Relaxed structures from a DFT study of these cases:
- an O vacancy with added 2 H near the interface of amorphous HfO2 on amorphous SiO2 (model 2)
- an O vacancy near the interface of amorphous HfO2 on amorphous SiO2 (model 2)

They can include metastable forms and reference structures, such as a clean host or a free molecule. Learned potentials proposed many of the starting structures, and made any amorphous part.

A periodic cell (H2Hf40O149Si35, charge +4), relaxed in HSE06:
226
Lattice="11 0 0 0 11 0 0 0 24.807" pbc="T T T"
Hf 7.727 1.694 0.196
O 2.386 9.886 0.384
O 7.322 8.2 0.461
O 4.915 9.451 0.457
Hf 1.406 0.772 0.614
O 0.883 7.51 0.724
O 8.872 3.159 0.841
Hf 8.896 9.451 0.764
Hf 6.652 4.488 1.039
O 5.4 6.153 1.286
Hf 10.557 4.177 1.369
O 4.558 3.822 1.48
Hf 4.554 1.85 1.551
O 0.374 2.232 1.639
O 8.254 0.16 1.694
Hf 3.401 5.525 1.707
O 6.596 2.227 1.827
Hf 5.42 8.099 1.788
O 3.413 7.732 2.024
Hf 1.587 8.708 2.056
O 1.552 4.531 2.16
O 9.88 8.648 2.245
O 0.645 10.681 2.17
O 2.755 1.229 2.583
O 7.474 4.904 2.714
O 10.256 5.577 2.84
O 5.149 0.479 2.98
O 6.528 9.307 3
Hf 7.122 0.315 3.305
Hf 0.645 1.352 3.488
O 1.148 7.345 3.636
Hf 10.058 7.439 3.767
O 3.184 5.497 3.859
Hf 1.096 5.206 3.974
O 5.43 7.15 3.958
O 2.278 9.721 4.112
O 10.826 3.149 4.245
Hf 3.614 0.264 4.29
Hf 7.316 5.494 4.51
O 8.189 7.355 4.482
O 7.535 1.781 4.674
O 10.207 0.725 4.844
O 7.903 10.138 4.919
O 5.579 4.479 5.01
Hf 6.498 8.624 4.981
O 1.928 1.363 5.078
O 4.35 2.013 5.056
O 10.659 8.912 5.204
O 10.698 6.048 5.344
Hf 4.389 6.096 5.315
O 4.911 9.986 5.313
O 8.147 4.067 5.522
Hf 9.415 2.546 5.621
O 1.734 4.423 5.814
Hf 1.61 8.931 5.793
Hf 6.114 2.656 5.855
O 3.008 7.441 6.14
Hf 2.777 2.787 6.231
O 6.488 6.683 6.166
Hf 9.459 10.333 6.152
O 2.769 10.345 6.89
O 5.93 0.936 7.045
O 8.805 1.028 7.145
Hf 0.133 5.468 7.112
O 6.407 8.957 7.063
O 4.475 3.248 7.169
O 10.117 3.683 7.321
O 4.442 5.731 7.536
O 0.275 10.112 7.457
Hf 4.864 10.183 7.46
O 0.95 7.439 7.638
O 8.985 8.829 7.629
O 7.138 3.259 7.763
Hf 7.526 7.353 7.772
O 2.119 2.124 8.001
O 9.4 6.227 8.007
Hf 2.946 6.814 8.138
O 1.832 4.988 8.299
Hf 1.665 0.147 8.58
Hf 7.246 1.278 8.647
Hf 5.456 4.171 8.61
O 3.981 8.467 8.69
Hf 10.619 8.551 8.792
Hf 8.793 4.301 8.878
O 7.041 5.546 8.853
O 5.99 10.664 9.169
O 3.487 10.967 9.379
Hf 1.407 3.44 9.533
O 5.545 2.316 9.597
O 6.912 8.006 9.575
O 0.459 1.512 9.724
O 8.754 2.447 9.674
O 10.733 4.553 9.813
O 1.48 9.378 9.854
O 8.006 0.181 10.333
O 2.489 6.864 10.331
O 10.124 9.962 10.262
O 5.11 4.968 10.392
H 1.512 6.855 10.37
O 10.735 7.353 10.463
Hf 3.419 8.873 10.604
Hf 4.548 1.033 10.801
Hf 9.829 0.985 10.818
Hf 6.773 9.656 10.754
O 8.5 5.465 10.925
Hf 6.614 6.391 10.868
O 2.447 4.206 10.96
O 4.691 7.367 11.242
O 4.877 10.044 11.379
Hf 10.336 5.473 11.555
O 2.809 1.449 11.69
Hf 3.752 5.552 11.823
Hf 0.186 9.009 11.806
O 7.563 7.977 11.934
O 9.923 3.39 11.976
O 0.389 0.317 12.185
O 5.982 1.271 12.177
O 2.159 9.052 12.531
O 8.614 1.354 12.711
O 5.957 5.74 12.725
Si 1.693 1.1 12.829
O 0.24 7.062 12.803
O 7.237 10.135 12.903
O 9.645 9.22 13.001
Si 7.118 0.747 13.137
O 4.673 3.773 13.128
Si 8.935 2.925 13.15
O 7.498 3.641 13.16
Si 8.14 8.765 13.231
O 2.639 6.069 13.37
O 1.231 2.436 13.616
Si 6.145 4.418 13.609
O 0.295 4.862 13.605
H 4.213 3.115 13.658
O 2.42 0.183 13.944
Si 1.152 6.26 13.908
Si 2.378 9.586 14.109
O 9.762 2.972 14.534
Si 0.318 3.443 14.472
O 7.821 8.02 14.585
O 6.922 1.102 14.666
O 3.721 8.971 14.708
O 1.112 9.226 15.059
O 6.188 4.557 15.183
O 1.078 6.723 15.438
O 5.918 9.936 15.756
Si 6.092 0.517 15.933
O 0.906 3.868 15.883
O 8.43 5.806 15.851
O 4.622 1.2 15.978
Si 8.473 7.442 15.967
O 9.935 8.062 16.041
Si 4.627 8.991 16.049
Si 0.536 8.11 16.117
Si 7.244 4.821 16.4
O 5.144 7.504 16.353
O 2.629 2.427 17.046
O 7.744 3.417 16.987
O 6.906 0.942 17.25
O 7.577 7.873 17.231
O 3.814 9.543 17.316
Si 4.089 1.882 17.372
Si 1.401 3.411 17.361
O 6.422 5.559 17.559
Si 6.156 7.137 17.571
O 0.938 8.311 17.656
O 5.257 2.929 17.786
Si 6.809 2.439 17.887
O 0.106 2.758 18.083
O 1.985 4.563 18.342
O 3.996 0.823 18.573
Si 3.601 10.281 18.75
O 5.542 7.561 18.951
Si 0.837 9.114 19.088
O 2.067 10.134 19.147
O 10.521 10.056 19.15
O 7.297 2.382 19.398
O 9.567 4.422 19.533
Si 10.578 3.139 19.574
O 4.503 9.694 19.94
Si 2.101 4.458 19.974
O 8.18 10.972 20.152
O 9.756 1.953 20.266
Si 5.211 8.312 20.32
Si 8.198 1.551 20.432
O 0.903 3.463 20.448
O 0.848 8.17 20.402
Si 9.507 10.079 20.402
O 3.53 3.883 20.456
O 7.866 6.318 20.534
O 1.888 5.887 20.635
O 9.08 8.56 20.592
Si 9.086 5.286 20.819
O 6.555 8.595 21.147
O 4.31 7.33 21.209
O 10.34 6.144 21.296
Si 0.784 6.834 21.32
Si 7.913 7.753 21.293
O 5.975 4.038 21.562
Si 4.384 3.927 21.822
O 10.195 10.59 21.778
O 7.614 1.933 21.905
O 8.562 4.328 22.018
Si 7.25 3.464 22.358
O 4.177 2.456 22.538
O 3.975 5.248 22.689
Si 4.35 6.845 22.744
O 1.109 7.005 22.893
O 8.243 7.589 22.879
O 3.86 10.729 23.157
O 5.815 6.908 23.421
Si 10.161 10.749 23.36
O 3.53 8.039 23.526
Si 4.226 1.252 23.584
O 0.29 0.792 23.84
O 6.912 3.321 23.946
O 8.7 0.197 24.008
Si 7.283 7.053 24.055
O 10.308 9.382 24.229
Si 3.679 9.483 24.232
Si 1.125 6.377 24.391
O 5.535 1.214 24.576
O 0.033 5.184 24.602
O 3.145 1.653 24.784
O 7.759 5.712 24.753
O 2.583 5.768 24.784

A periodic cell (H2Hf40O149Si35, charge +4), relaxed in HSE06:
226
Lattice="11 0 0 0 11 0 0 0 24.807" pbc="T T T"
O 7.836 5.739 0.025
Hf 7.77 1.724 0.158
O 2.398 9.897 0.338
O 7.339 8.229 0.495
O 4.923 9.474 0.478
Hf 1.464 0.828 0.595
O 0.897 7.491 0.705
Hf 8.924 9.489 0.743
O 8.926 3.172 0.81
Hf 6.689 4.499 1.067
Hf 10.578 4.222 1.353
O 5.449 6.175 1.357
Hf 4.608 1.877 1.487
O 4.582 3.843 1.453
O 0.414 2.289 1.605
O 8.27 0.189 1.694
Hf 3.432 5.548 1.709
O 6.642 2.287 1.771
Hf 5.422 8.13 1.826
O 3.408 7.737 1.986
Hf 1.587 8.752 1.984
O 0.654 10.733 2.121
O 1.568 4.589 2.152
O 9.949 8.702 2.217
O 2.813 1.241 2.475
O 7.521 4.855 2.75
O 10.292 5.662 2.816
O 5.216 0.595 2.992
O 6.495 9.385 3.028
Hf 7.17 0.377 3.327
Hf 0.579 1.387 3.451
O 1.185 7.446 3.69
Hf 10.038 7.496 3.752
O 3.215 5.501 3.866
O 2.349 9.718 3.95
Hf 1.112 5.263 3.962
O 5.358 7.233 3.986
Hf 3.607 0.297 4.191
O 10.813 3.184 4.212
O 8.156 7.423 4.41
Hf 7.363 5.524 4.523
O 7.521 1.935 4.692
O 10.129 0.772 4.779
O 1.907 1.342 4.969
O 4.29 2.031 5.043
Hf 6.438 8.685 5.006
O 7.838 10.213 4.966
O 5.651 4.482 5.063
O 10.658 8.989 5.199
Hf 4.417 6.086 5.348
O 10.729 6.163 5.311
O 4.834 10.038 5.319
Hf 1.651 8.787 5.538
Hf 9.398 2.62 5.629
O 8.42 4.315 5.557
O 1.685 4.428 5.758
Hf 6.006 2.611 5.89
O 6.478 6.71 6.142
O 2.985 7.354 6.12
Hf 2.699 2.794 6.166
Hf 9.445 10.404 6.153
O 2.588 10.166 6.846
O 5.9 0.916 7.036
O 8.783 1.101 7.11
Hf 0.058 5.548 7.09
O 6.262 8.941 7.096
O 4.362 3.256 7.201
O 10.17 3.706 7.411
Hf 4.733 10.209 7.479
O 4.418 5.763 7.625
O 0.89 7.504 7.631
O 8.866 8.836 7.571
O 0.033 10.22 7.621
O 7.095 3.285 7.706
O 1.855 2.072 7.796
Hf 7.415 7.371 7.803
O 9.374 6.29 8.059
O 1.721 5.024 8.213
Hf 2.865 6.834 8.178
Hf 1.625 0.089 8.561
Hf 7.223 1.293 8.635
Hf 5.419 4.177 8.635
Hf 10.503 8.595 8.714
O 3.889 8.505 8.778
Hf 8.761 4.322 8.899
O 7.004 5.545 8.853
O 3.553 0.287 9.002
O 5.954 10.7 9.186
Hf 1.275 3.372 9.322
O 5.598 2.33 9.583
O 6.801 8.005 9.604
O 0.422 1.459 9.73
O 8.725 2.456 9.676
O 10.706 4.504 9.902
O 1.545 9.458 9.95
O 8.04 0.137 10.244
O 2.486 6.724 10.286
H 0.835 6.997 10.304
O 10.08 9.844 10.325
O 10.888 7.298 10.402
O 5.186 4.891 10.506
Hf 4.529 0.967 10.658
O 2.544 3.929 10.66
Hf 3.369 8.62 10.747
Hf 6.74 9.663 10.749
Hf 9.795 0.971 10.814
O 8.499 5.383 10.864
Hf 6.607 6.361 10.956
O 4.771 9.956 11.257
O 4.691 7.21 11.439
O 2.825 1.267 11.641
Hf 10.253 5.281 11.648
Hf 3.537 5.426 11.586
O 7.679 7.992 11.853
Hf 0.172 9.032 11.853
O 6.018 1.116 12.029
O 9.875 3.239 12.035
O 0.382 0.25 12.194
O 2.129 8.937 12.617
O 8.607 1.194 12.746
Si 1.721 1.02 12.799
O 6.559 5.758 12.843
O 0.141 6.96 12.78
O 7.177 10.043 12.914
Si 7.063 0.661 13.114
O 4.767 3.959 13.089
O 9.658 9.225 13.077
O 2.515 5.837 13.241
Si 8.156 8.72 13.222
Si 8.947 2.733 13.257
O 7.512 3.417 13.331
O 1.3 2.41 13.533
H 4.238 3.48 13.736
Si 6.279 4.439 13.652
O 0.181 4.771 13.667
Si 1.087 6.168 13.87
O 2.406 0.121 13.956
Si 2.365 9.532 14.169
Si 0.368 3.324 14.476
O 6.8 1.036 14.624
O 9.853 2.74 14.587
O 7.826 7.952 14.561
O 3.702 8.905 14.765
O 1.096 9.212 15.122
O 6.165 4.521 15.234
O 1.118 6.693 15.382
O 5.914 9.86 15.782
Si 6.054 0.446 15.938
O 1.007 3.77 15.856
O 8.425 5.738 15.856
Si 8.472 7.373 15.943
O 4.576 1.098 16.034
O 9.945 7.963 16.023
Si 0.539 8.043 16.12
Si 4.628 8.917 16.094
Si 7.237 4.772 16.435
O 5.145 7.43 16.395
O 7.75 3.365 17.002
O 6.915 0.893 17.22
O 2.61 2.313 17.164
O 7.594 7.826 17.212
Si 4.091 1.798 17.432
Si 1.421 3.363 17.375
O 3.835 9.469 17.372
O 6.455 5.517 17.62
Si 6.186 7.095 17.6
O 0.926 8.235 17.666
O 5.258 2.866 17.789
Si 6.811 2.378 17.884
O 0.078 2.784 18.069
O 2.011 4.542 18.318
O 4.063 0.746 18.644
Si 3.601 10.219 18.793
O 5.612 7.573 18.979
Si 0.83 9.086 19.071
O 10.505 10.017 19.135
O 2.042 10.129 19.106
O 7.285 2.327 19.4
O 9.564 4.442 19.54
Si 10.572 3.157 19.569
Si 2.121 4.454 19.953
O 4.429 9.604 20.018
O 8.2 10.963 20.192
O 9.759 1.967 20.263
Si 8.209 1.544 20.449
O 0.913 3.47 20.426
O 3.549 3.881 20.44
O 0.867 8.172 20.404
Si 5.231 8.267 20.363
Si 9.532 10.074 20.419
O 1.91 5.889 20.602
O 7.881 6.337 20.575
O 9.101 8.565 20.657
Si 9.104 5.304 20.834
O 4.384 7.224 21.232
O 6.56 8.603 21.2
O 10.37 6.146 21.307
Si 0.816 6.831 21.31
Si 7.923 7.766 21.345
O 6.009 4.05 21.532
Si 4.419 3.907 21.797
O 10.255 10.61 21.767
O 7.639 1.948 21.924
O 8.592 4.341 22.032
Si 7.271 3.488 22.356
O 4.248 2.411 22.463
O 4.005 5.191 22.714
Si 4.393 6.787 22.781
O 1.167 7.002 22.876
O 8.256 7.601 22.929
O 3.92 10.702 23.128
Si 10.218 10.762 23.351
Si 4.29 1.228 23.533
O 5.85 6.835 23.485
O 3.594 8.024 23.523
O 0.336 0.816 23.825
O 6.931 3.367 23.945
O 8.752 0.202 24.006
Si 7.314 7.053 24.116
O 10.351 9.393 24.218
Si 3.716 9.477 24.219
Si 1.171 6.369 24.371
O 5.599 1.207 24.528
O 0.083 5.17 24.564
O 3.207 1.663 24.713
O 2.631 5.778 24.773

A periodic cell (H2Hf40O149Si35, charge +3, net moment 1 μB), relaxed in HSE06:
226
Lattice="11 0 0 0 11 0 0 0 24.807" pbc="T T T"
Hf 7.715 1.705 0.216
O 4.909 9.436 0.445
O 2.378 9.884 0.378
O 7.311 8.192 0.45
Hf 1.396 0.765 0.625
O 0.854 7.533 0.725
Hf 8.862 9.454 0.795
O 8.861 3.165 0.851
Hf 6.62 4.487 1.045
O 5.367 6.153 1.254
Hf 10.546 4.181 1.384
O 4.519 3.829 1.474
Hf 4.536 1.855 1.553
O 0.357 2.224 1.636
O 8.225 0.179 1.708
Hf 3.372 5.531 1.703
O 6.565 2.285 1.811
Hf 5.404 8.086 1.788
O 3.399 7.741 2.017
Hf 1.577 8.706 2.075
O 1.534 4.528 2.153
O 0.627 10.668 2.169
O 9.814 8.64 2.277
O 2.744 1.213 2.567
O 7.435 4.959 2.706
O 10.227 5.564 2.853
O 5.145 0.479 2.97
O 6.531 9.287 2.989
Hf 7.109 0.292 3.337
Hf 0.617 1.349 3.496
O 1.119 7.325 3.586
O 3.165 5.525 3.836
Hf 10.044 7.429 3.797
O 5.407 7.141 3.936
Hf 1.088 5.2 3.98
O 2.257 9.712 4.135
O 10.817 3.149 4.234
Hf 3.599 0.257 4.285
Hf 7.267 5.494 4.521
O 8.184 7.337 4.556
O 7.5 1.769 4.674
O 10.181 0.726 4.834
O 7.891 10.12 4.922
O 5.532 4.472 5.014
Hf 6.468 8.611 4.978
O 1.911 1.355 5.061
O 4.334 1.996 5.056
O 10.659 8.917 5.21
Hf 4.354 6.098 5.327
O 4.9 9.982 5.297
O 10.72 6.053 5.351
O 8.098 4.052 5.504
Hf 9.4 2.554 5.627
O 1.77 4.422 5.792
Hf 6.096 2.654 5.87
Hf 1.594 8.974 5.857
O 6.401 6.696 6.145
O 2.987 7.465 6.143
Hf 2.761 2.774 6.233
Hf 9.445 10.332 6.164
O 2.775 10.387 6.902
O 5.917 0.927 7.044
O 6.403 8.961 7.047
O 8.789 1.029 7.13
Hf 0.096 5.463 7.141
O 4.451 3.224 7.182
O 10.115 3.674 7.255
O 4.395 5.718 7.54
O 0.285 10.139 7.455
Hf 4.862 10.188 7.464
O 8.984 8.856 7.639
Hf 7.517 7.353 7.744
O 0.93 7.476 7.653
O 7.099 3.244 7.759
O 2.057 2.144 7.99
O 9.363 6.242 7.95
Hf 2.917 6.827 8.141
O 1.808 5.025 8.276
Hf 1.656 0.175 8.617
Hf 5.437 4.166 8.614
Hf 7.234 1.275 8.658
O 6.987 5.571 8.746
O 3.964 8.484 8.688
Hf 10.603 8.575 8.824
Hf 8.773 4.329 8.922
O 6.008 10.63 9.152
O 3.486 0.004 9.397
Hf 1.373 3.482 9.535
O 5.553 2.296 9.606
O 8.75 2.426 9.649
O 6.971 8.005 9.563
O 10.684 4.554 9.713
O 0.486 1.53 9.767
O 1.489 9.371 9.874
O 2.516 6.833 10.343
O 10.156 10.037 10.254
O 7.994 0.189 10.366
O 5.237 4.934 10.434
H 1.557 6.679 10.439
O 10.614 7.433 10.511
Hf 3.437 8.867 10.618
O 8.484 5.372 10.744
Hf 9.826 1.032 10.829
Hf 4.543 1.052 10.836
O 2.648 4.138 10.826
Hf 6.71 6.365 10.843
Hf 6.782 9.644 10.75
O 4.718 7.37 11.199
O 4.887 10.055 11.379
Hf 10.396 5.536 11.639
O 2.83 1.442 11.759
Hf 3.81 5.544 11.769
Hf 0.206 9.046 11.807
O 7.603 7.979 11.925
O 9.978 3.374 11.959
O 0.397 0.336 12.221
O 5.982 1.278 12.213
O 2.19 9.093 12.541
O 8.629 1.374 12.723
O 6.015 5.78 12.726
O 0.362 7.11 12.815
Si 1.695 1.11 12.874
O 7.257 10.135 12.907
O 9.672 9.235 13.019
Si 7.14 0.75 13.141
Si 8.966 2.958 13.129
O 7.52 3.651 13.14
O 4.718 3.792 13.091
Si 8.17 8.765 13.223
O 2.733 6.023 13.369
H 4.252 3.135 13.616
Si 6.179 4.444 13.583
O 0.347 4.895 13.623
O 1.249 2.455 13.657
Si 1.254 6.269 13.899
O 2.411 0.201 14.007
Si 2.389 9.602 14.122
O 9.771 3.019 14.528
Si 0.329 3.477 14.483
O 7.845 8.029 14.586
O 6.952 1.087 14.679
O 3.734 8.977 14.712
O 1.128 9.231 15.078
O 6.199 4.544 15.166
O 1.183 6.73 15.437
O 8.439 5.788 15.838
O 5.93 9.931 15.775
Si 6.109 0.512 15.935
O 0.895 3.885 15.911
Si 8.498 7.421 15.948
O 4.638 1.198 15.981
O 9.977 7.999 16.031
Si 0.576 8.089 16.113
Si 4.638 8.986 16.05
Si 7.249 4.809 16.38
O 5.16 7.5 16.35
O 2.644 2.442 17.047
O 7.748 3.409 16.98
O 7.607 7.855 17.22
O 6.912 0.934 17.262
O 3.816 9.529 17.318
Si 4.099 1.88 17.369
Si 1.407 3.412 17.372
O 6.433 5.55 17.545
Si 6.181 7.13 17.559
O 0.947 8.301 17.662
O 5.265 2.923 17.797
Si 6.818 2.435 17.886
O 0.127 2.734 18.101
O 1.978 4.563 18.362
O 3.993 0.816 18.568
Si 3.605 10.272 18.746
O 5.568 7.558 18.941
Si 0.841 9.106 19.088
O 2.073 10.126 19.153
O 10.527 10.052 19.16
O 7.314 2.383 19.394
O 9.571 4.404 19.528
Si 10.585 3.124 19.584
O 4.511 9.685 19.932
Si 2.097 4.455 19.992
O 8.181 10.964 20.144
O 9.764 1.939 20.277
Si 5.218 8.301 20.309
Si 8.202 1.542 20.431
O 0.847 8.162 20.402
Si 9.505 10.067 20.406
O 0.901 3.459 20.468
O 3.528 3.879 20.464
O 7.864 6.304 20.521
O 9.076 8.546 20.578
O 1.887 5.881 20.661
Si 9.082 5.271 20.81
O 6.558 8.586 21.143
O 4.313 7.316 21.19
O 10.334 6.134 21.282
Si 0.774 6.832 21.327
Si 7.913 7.737 21.287
O 5.973 4.034 21.558
Si 4.385 3.924 21.83
O 10.173 10.569 21.793
O 7.606 1.922 21.895
O 8.561 4.313 22.008
Si 7.246 3.453 22.355
O 4.178 2.453 22.541
O 3.976 5.248 22.692
Si 4.345 6.848 22.734
O 1.073 7.02 22.899
O 8.244 7.567 22.868
O 3.854 10.727 23.153
O 5.811 6.921 23.401
Si 10.135 10.74 23.377
O 3.517 8.043 23.502
Si 4.216 1.247 23.591
O 0.279 0.77 23.845
O 6.904 3.312 23.938
O 8.68 0.212 24.013
Si 7.275 7.046 24.048
O 10.261 9.373 24.247
Si 3.668 9.48 24.229
Si 1.091 6.394 24.401
O 5.521 1.207 24.585
O 0 5.2 24.613
O 7.732 5.696 24.737
O 3.13 1.655 24.778
O 2.55 5.784 24.777

A periodic cell (H2Hf40O149Si35, charge +2), relaxed in HSE06:
226
Lattice="11 0 0 0 11 0 0 0 24.807" pbc="T T T"
O 3.153 1.672 0.017
O 2.513 5.822 0.035
Hf 7.733 1.786 0.247
O 2.416 9.884 0.436
O 7.237 8.097 0.485
O 4.929 9.416 0.463
Hf 1.424 0.744 0.629
O 0.798 7.626 0.685
O 8.732 3.332 1.022
Hf 6.665 4.517 1.112
Hf 8.686 9.319 1.164
O 5.359 6.172 1.269
O 4.569 3.841 1.507
Hf 10.546 4.189 1.457
Hf 4.534 1.865 1.616
O 0.324 2.216 1.595
O 8.25 0.224 1.655
Hf 3.389 5.543 1.74
Hf 5.403 8.082 1.836
O 6.56 2.221 1.984
O 3.379 7.732 2.027
Hf 1.546 8.707 2.111
O 1.563 4.506 2.199
O 0.664 10.684 2.201
O 9.958 8.596 2.404
O 2.754 1.263 2.603
O 7.398 5.134 2.765
O 10.257 5.568 2.921
O 6.778 9.293 2.868
O 5.112 0.373 2.957
Hf 7.087 0.426 3.294
Hf 0.663 1.384 3.484
O 1.164 7.303 3.621
O 3.212 5.537 3.881
O 5.391 7.279 3.949
Hf 10.097 7.389 3.945
Hf 1.142 5.204 4.017
O 10.838 3.178 4.204
O 2.286 9.721 4.154
Hf 3.613 0.266 4.338
Hf 7.256 5.545 4.612
O 7.524 1.823 4.699
O 8.223 7.37 4.681
O 10.229 0.748 4.806
O 7.924 10.208 4.898
O 1.952 1.415 5.049
Hf 6.513 8.693 4.982
O 4.412 2.005 5.084
O 5.529 4.527 5.09
O 10.716 8.931 5.235
O 4.958 10.027 5.297
O 10.791 6.048 5.423
Hf 4.363 6.193 5.41
O 8.097 4.079 5.545
Hf 9.419 2.566 5.591
O 1.791 4.448 5.842
Hf 1.655 8.987 5.891
Hf 6.14 2.729 5.96
Hf 9.484 10.358 6.134
Hf 2.823 2.809 6.234
O 6.344 6.773 6.151
O 3.033 7.526 6.216
O 2.827 10.431 6.852
O 6.457 9.03 7.038
O 5.996 0.963 7.078
O 8.896 1.072 7.118
O 10.105 3.679 7.227
Hf 0.203 5.415 7.207
O 4.483 3.213 7.274
O 0.363 10.117 7.455
Hf 4.878 10.249 7.51
O 4.397 5.749 7.594
O 9.066 8.844 7.568
O 0.979 7.426 7.724
O 1.86 2.156 7.83
O 7.12 3.31 7.833
Hf 7.53 7.432 7.761
O 9.356 6.208 7.905
O 1.893 4.978 8.333
Hf 2.964 6.853 8.331
Hf 1.758 0.162 8.625
H 9.604 2.156 8.648
Hf 7.226 1.249 8.712
Hf 5.344 4.185 8.798
Hf 8.719 4.474 8.806
O 6.98 5.62 8.801
O 3.947 8.63 8.763
Hf 10.645 8.589 8.793
O 3.63 0.518 9.112
O 6.069 10.604 9.144
O 9.043 2.36 9.423
Hf 1.502 3.353 9.48
O 7.197 8.121 9.54
O 10.763 4.554 9.582
O 5.846 2.383 9.747
O 0.532 1.479 9.773
O 1.621 9.451 9.929
O 3.444 3.498 10.075
O 10.212 9.971 10.266
O 8.038 0.225 10.383
O 2.922 6.729 10.401
O 10.694 7.374 10.426
O 5.182 5.341 10.483
O 8.628 5.384 10.733
Hf 4.422 1.344 10.848
Hf 3.489 8.706 10.805
Hf 6.571 9.632 10.831
Hf 9.896 0.884 10.911
Hf 6.799 6.515 10.937
O 5.319 7.979 11.24
H 1.483 4.484 11.271
O 4.587 10.335 11.256
Hf 10.511 5.425 11.39
Hf 3.535 4.988 11.598
O 2.671 1.651 11.806
O 7.904 8.076 11.85
Hf 0.227 8.928 11.8
O 9.951 3.331 11.899
O 5.975 1.236 12.143
O 0.411 0.296 12.25
O 2.157 8.96 12.607
O 8.656 1.315 12.731
O 0.294 6.998 12.743
O 4.779 3.947 12.759
O 6.542 5.888 12.791
Si 1.658 1.117 12.945
O 7.241 10.129 12.904
O 7.464 3.515 13.033
Si 7.117 0.759 13.103
Si 8.935 2.925 13.082
O 9.789 9.339 13.084
O 2.689 5.911 13.176
Si 8.28 8.839 13.204
Si 6.172 4.463 13.411
O 0.331 4.828 13.648
O 1.128 2.348 13.84
Si 1.258 6.193 13.812
O 2.448 0.144 13.963
Si 2.364 9.559 14.152
O 9.672 3.053 14.51
O 6.896 1.072 14.641
Si 0.239 3.462 14.562
O 7.912 8.102 14.559
O 3.715 8.915 14.703
O 6.11 4.466 15.019
O 1.116 9.241 15.143
O 1.273 6.733 15.332
O 8.348 5.741 15.693
O 5.915 9.883 15.734
Si 6.065 0.469 15.884
Si 8.486 7.357 15.881
O 4.58 1.11 15.973
O 0.744 3.872 16.015
O 10.004 7.826 16.01
Si 4.63 8.943 16.029
Si 0.59 8.017 16.095
Si 7.155 4.748 16.215
O 5.143 7.461 16.334
O 7.686 3.359 16.827
O 2.608 2.429 17.018
O 6.881 0.88 17.208
O 7.607 7.766 17.175
Si 4.056 1.834 17.337
O 3.795 9.491 17.287
Si 1.355 3.347 17.417
O 6.385 5.471 17.433
Si 6.176 7.052 17.516
O 0.919 8.223 17.663
Si 6.804 2.399 17.785
O 5.238 2.86 17.763
O 0.128 2.609 18.188
O 1.923 4.492 18.418
O 3.914 0.784 18.551
Si 3.585 10.226 18.715
O 5.578 7.452 18.922
Si 0.815 9.038 19.088
O 2.069 10.028 19.159
O 10.525 10.016 19.189
O 7.389 2.375 19.26
O 9.6 4.354 19.548
Si 10.572 3.044 19.653
O 4.538 9.636 19.864
Si 2.059 4.391 20.043
O 8.159 10.932 20.126
Si 5.208 8.239 20.263
Si 8.136 1.517 20.388
O 9.714 1.904 20.379
O 0.805 8.093 20.401
Si 9.474 10.025 20.419
O 0.885 3.381 20.544
O 3.501 3.842 20.511
O 7.854 6.238 20.517
O 9.037 8.496 20.531
O 1.842 5.82 20.702
Si 9.068 5.207 20.82
O 6.534 8.52 21.115
O 4.266 7.304 21.168
O 10.297 6.083 21.336
Si 7.894 7.681 21.266
Si 0.735 6.785 21.35
O 5.931 4.13 21.604
O 7.366 1.917 21.752
O 10.101 10.457 21.843
Si 4.353 3.949 21.875
O 8.539 4.226 21.994
Si 7.184 3.425 22.336
O 4.206 2.478 22.605
O 3.892 5.27 22.716
Si 4.3 6.862 22.723
O 1.043 7.005 22.917
O 8.208 7.533 22.852
O 3.888 10.749 23.205
O 5.768 6.914 23.378
Si 10.037 10.871 23.389
O 3.495 8.072 23.492
Si 4.251 1.266 23.648
O 8.865 0.923 23.749
O 0.439 0.544 23.807
O 6.892 3.299 23.934
Si 7.23 7.024 24.026
Si 3.684 9.484 24.26
Si 1.061 6.423 24.438
O 9.721 9.618 24.388
O 5.547 1.225 24.661
O 10.973 5.231 24.693
O 7.693 5.67 24.702
